DFT results

Formula; Space group; System; Functional; Remark; Result
gallium nitride; -; K substitutional on Ga, charge +1, spin 3/2, about Cs symmetry, nucleus: N with 4 Ga at 1.94 to 1.95 Å, 2.87 Å from the atom with the most spin, mean of 3 alike; r2SCAN on HSE06 geometries; "a state with opposed spins is lower; the ground state is unsure"; "¹⁴N nuclear quadrupole coupling constant 0.19 MHz; atomic spin population (Voronoi partitioning) 0.052 electrons"
tetragonal germanium dioxide; -; Os substitutional on Ge, charge 0, spin 1, about D2h symmetry, nucleus: O with 3 Ge at 1.88 to 1.91 Å, 3.93 Å from the atom with the most spin, mean of 8 alike; HSE06; -; "¹⁷O hyperfine coupling (Axx + Ayy + Azz)/3 -1.27 MHz; ¹⁷O anisotropic hfi parameter (A∥ − a)/2 -0.37 MHz; eQV_zz/h at the ¹⁷O nucleus 8.00 MHz; EFG asymmetry parameter η 0.09; atomic spin population (Voronoi partitioning) 0.003 electrons; spin-up minus spin-down p occupation in the atom's PAW sphere 0.002 electrons"
amorphous SiO2 surface model (OH coverage = 4.1 nm⁻²); -; gain peak (mostly the O-H stretch of OH bonded to Hf) in the infrared difference spectrum (after less before, reacting groups only, field normal to the surface, 20 cm-1 line width) of the step (O)2Hf(NEtMe)2* + H2O → (O)2Hf(NEtMe)(OH)* + HNEtMe (earlier: Hf(NEtMe)4 binds at O-H and loses NEtMe as HNEtMe, then the grafted group loses NEtMe as HNEtMe to another O-H), 1.5 nm² cell; r2SCAN+rVV10; "not checked against measurements; one small patch, and a learned potential made the glass; the product may have lower forms"; per-cell gain in infrared absorption intensity, given as that of one equally tall line 110 km/mol
zirconium disilicide; Cmcm; C49 structure, axes c < a < b, in shear on (100) along [001], other stresses relaxed; r2SCAN; "not checked against measurements; in r2SCAN an instability sets in before the peak"; engineering shear strain at peak shear stress 24.5 %
amorphous In-Ga-Zn oxide (In:Ga:Zn = 2:3:1); -; "O atom (bonded to 3 Ga; 3.49 Å from the defect) at an O vacancy holding two H (charge 0; as two H on metals; the missing O was bonded to 1 In, 2 Ga and 1 Zn; nearest metals Ga at 2.0 Å, Ga at 2.2 Å, In at 2.3 Å, Zn at 2.8 Å and Ga at 3.4 Å)"; r2SCAN; "such values missed their lab check; a learned potential made the glass"; "¹⁷O quadrupolar coupling constant C_Q 4.73 MHz; EFG asymmetry parameter η 0.36"
the gas-phase reaction Ti(N(CH3)2)4 + cyclo[NHSiH2NHSiH2] → Ti(NHSiH2NHSiH2N(CH3)2)(N(CH3)2)3; -; "second reactant: a molecular model of a silazane ring of two Si; surface modeled: silicon nitride"; PBE0-D3(BJ)//ωB97X-D3(BJ); "not checked against measurements; a structure keeps a stray imaginary mode"; ΔH_rxn at 298 K -117.8 kJ mol⁻¹
hydroxylated (-111) surface of monoclinic HfO2 with 2.3 terminal and 2.3 bridging OH groups per nm²; -; "O atom (in C6H14O3V; bonded to C and V, and to Hf of the surface; one of 2 alike) of the adsorbed product of the step O-H* + VO(OiPr)3 → O-VO(OiPr)2* + iPrOH, coverage 0.76 per nm²"; r2SCAN ΔSCF on r2SCAN+rVV10 geometries; "its lab check passed, but had no case like this; the product may have lower forms"; "O 1s core-level binding energy (CLBE, from the surface's pre-adsorption vacuum level, aligned to one measured peak) 536.69 eV; O 1s core-level shift with respect to the substrate line 1.48 eV; O 1s CLS in the initial-state approximation, relative to the substrate peak 1.19 eV; final-state relaxation term in BE(O 1s) − BE(substrate O 1s) 0.29 eV"
3C-SiC; F-43m; Mg on C's site, neutral, Mg relaxed off the site, like an interstitial beside a vacancy; HSE06; from a small supercell, whose images affect the defect strongly; "smallest eigenvalue of the on-site force-constant matrix of Mg 14.7 eV/Å²; on-site IFC of Mg (intermediate axis) 21.9 eV/Å²; on-site force constant of Mg along the stiffest direction 21.9 eV/Å²"
β-Ga2O3(010) slab in vacuum (10 cation layers, bulk space group C2/m); -; indexed on a 12.2 × 3.0 × 5.8 Å cell, with 2 H2O taken up on each face per 69 Å² cell; r2SCAN+rVV10; "not checked against measurements; sensitive to the arrangement of H"; "⟨dM–O⟩ for μ_2-O at the higher-E_vac surface 1.81 Å; mean Bader charge on O atoms coordinated to 2 cations on the higher-vacuum-level face -1.25 e; ⟨dM–O⟩ for μ_3-O at the higher-E_vac surface 1.90 Å; mean Bader charge on O atoms coordinated to 3 cations on the higher-vacuum-level face -1.28 e; mean bond distance of OH attached to 1 cation on the side with the higher vacuum level 1.79 Å; mean QTAIM charge of OH bonded to 1 cation at the surface with the higher vacuum energy level -0.62 e"
amorphous indium gallium zinc oxide with an atomic ratio of In:Ga:Zn = 10:1:1; -; "O atom (bonded to 3 In and 1 Zn; 2.95 Å from the defect) at an O vacancy with one H 3.3 Å away (charge -1; as H on metal; the missing O was bonded to 2 Ga and 1 Zn; the metals nearest to the vacant site are Ga at 1.6 Å, In at 2.0 Å, Ga at 2.2 Å, Zn at 3.3 Å and In at 3.7 Å)"; r2SCAN; "not checked against measurements; a learned potential made the glass; it may ionize in a larger cell; metals trap two of the electrons, and in HSE06 such forms are almost never as stable as charge +1; includes a lasting rearrangement of the glass; without the cell's charged background, about 0.2 eV higher per unit of positive charge; with the core hole its sign may differ"; "initial-state contribution to the O 1s binding energy shift from the average over O atoms in the defect-free film 0.42 eV; initial-state O 1s core-level binding energy shift relative to the same atom in the defect-free structure 0.07 eV"
O-O-bond-conserving cleavage of the Si-N bond of SiH(OH)2-NHSiH3 by anionic HO2⁻ in water (cluster model of silicon nitride); -; 3 further explicit waters, etchant at 1 mol/L, associative path; LC-ωPBE-D3(BJ)/SMD//B3LYP-D4; this method missed its lab check; "G_rel of the reactant complex (RC) at 25 °C, with the infinitely separated reactants set to zero -10.6 kJ mol⁻¹; ΔG_TS1 relative to the sum of the isolated reactants (Si–O bond making, T = 25 °C) 24.1 kJ mol⁻¹; free energy of intermediate 1 (adduct) at 25 °C with respect to the separated reactants 11.5 kJ mol⁻¹; Gibbs free energy of the second transition state (H transfer) relative to the separated reactants at 25 °C 23.9 kJ mol⁻¹; relative free energy at 25 °C of the adduct formed as the second intermediate, with the sum of the isolated reactants set to zero 15.4 kJ mol⁻¹; ΔG(TS3, Si–N cleavage) vs. separated reactants at 25 °C 18.2 kJ mol⁻¹"
gallium zinc oxide (amorphous, 2 Ga per 1 Zn); -; "Ga atom (bonded to 4 O; 2.96 Å from the defect) at an O vacancy holding one H (charge -1; as H on metal; the missing O was bonded to 2 Ga and 1 Zn; nearest metals Ga at 1.4 Å, Zn at 1.8 Å, Ga at 2.2 Å, Ga at 3.1 Å and Ga at 3.2 Å)"; r2SCAN; "such values missed their lab check; a learned potential made the glass; metals trap two of the electrons"; "nuclear quadrupole coupling constant C_Q of ⁷¹Ga 23.3 MHz; EFG asymmetry parameter η 0.83"
the aqueous equilibrium [WO4]²⁻ + C2H6O2 ⇌ [WO3(C2H4O2)(H2O)]²⁻; -; ligand, in any protonation state: ethylene glycol; ωB97M-V/SMD//B3LYP-D4 with 12 explicit outer waters; not checked against measurements, and ωB97M-V/SMD's mean absolute error on binding constants is 2.5 log units; "log_10 K (25 °C) -1.2; standard reaction Gibbs energy at 25 °C 6.6 kJ mol⁻¹"
bare Ge(100) p(2×2) surface with tilted dimers; -; "Cl atom (bonded to Si; Cl-Si 2.04 Å; one of 4 alike) of intact adsorbed Si2Cl6, coverage 0.78 per nm²"; r2SCAN ΔSCF on r2SCAN+rVV10 geometries; "not checked against measurements; at best metastable, as a reacted form is lower"; "chemical shift ΔEb of the chlorine 2p3/2 binding energy relative to chlorine bonded to silicon in Si2Cl6 vapour -2.17 eV; Cl 2p3/2 BE shift, initial-state part (reference: Cl bonded to Si in gas-phase Si2Cl6) -0.59 eV; final-state relaxation contribution to the Cl 2p3/2 chemical shift from chlorine bonded to silicon in the free Si2Cl6 molecule -1.58 eV"
polar orthorhombic (Pca21) Hf0.75Zr0.25O2 with Gd on 12.5% of the cation sites and compensating vacancies on 3.12% of the O sites; -; stress-free, one quasi-random Hf21Zr7Gd4O62 cell; PBEsol; "not checked against measurements; 4f levels left out"; calculated energy gap (counting any defect levels) 3.80 eV
wet chemical oxidation of the Zn-S bond in ZnS (cluster model Zn(OH)(H2O)2-SH) by aqueous Br2; -; 3 further explicit waters, etchant at 1 mol/L, multistep oxidation; ωB97M-V/SMD//B3LYP-D4; "this method missed its lab check; includes the metal's uptake of water; the metal may hold too few waters"; "electronic energy of the fourth transition structure (breaking of the Zn–S bond) measured from the reactants at infinite separation -209.7 kJ mol⁻¹; electronic energy of the post-reaction complex with respect to the separated reactants -220.6 kJ mol⁻¹"